DFT results

monoclinic MnK₂F₅ [C2/m] by r²SCAN -> largest atomic spin magnetic moment 3.750 μB
CuCl₂, 2D form, uniaxial strain of +3% in the sheet plane, transverse to the shortest primitive vector, no Poisson relaxation by HSE06 -> largest atomic spin magnetic moment 0.587 μB
rhombohedral FeInSr₃O₆ [R-3c] by r²SCAN -> largest atomic spin magnetic moment 4.080 μB
monoclinic CoFeGeSi [P2₁] by PBE -> largest atomic spin magnetic moment 0.802 μB
corundum V2O3 [R-3c], at 2 GPa by PBE -> largest atomic spin magnetic moment 1.048 μB [experiment: V2O3 (R-3c) at ambient pressure: ordered moment 1.2 μB (for V)]
orthorhombic CoZnTe₂ [Pmmm] by PBEsol -> largest atomic spin magnetic moment 1.180 μB
tetragonal AlFe₆AsN₂ [I-42m] by HSE06 -> largest atomic spin magnetic moment 2.586 μB
RbKNiAs2 [Cmcm] by PBE -> largest atomic spin magnetic moment 0.000 μB
monoclinic Mn₂CuAsSe₄ [Cm] by PBEsol -> largest atomic spin magnetic moment 3.890 μB
monoclinic Ta₂Fe₂Zn₂O₉ [C2] by r²SCAN -> largest atomic spin magnetic moment 3.650 μB
orthorhombic Sc₂EuSe₄ [Pnma] by PBE+U -> largest atomic spin magnetic moment 6.730 μB
trigonal SnVS₄ [P3m1] by LDA -> largest atomic spin magnetic moment 1.014 μB
CrCoCl₆, 2D form, ε = +4% along the shortest lattice translation, zero transverse strain by PBEsol -> largest atomic spin magnetic moment 2.641 μB, energy difference ΔE with respect to the unstrained lattice 6.564 meV/atom, uniaxial stress as force per unit width (positive for tension) 1.542 N/m
rhombohedral CrPtO₂ [R-3m] by r²SCAN (remark: not the ground state) -> largest atomic spin magnetic moment 2.884 μB
MgMn2Cu13Sn11 [C2] by PBE -> largest atomic spin magnetic moment 2.830 μB
monoclinic Mn₂HgO₄ [C2/c] by WC -> largest atomic spin magnetic moment 3.595 μB